orthorhombic LiSr$_{3}$Bi$_{2}$H in Pnma, No. 62; r²SCAN+rVV10; mean Bader basin volume (Li) 3.9 Å³; mean Bader basin volume (Sr) 21.7 Å³; mean Bader basin volume (Bi) 59.2 Å³; mean Bader basin volume (H) 14.3 Å³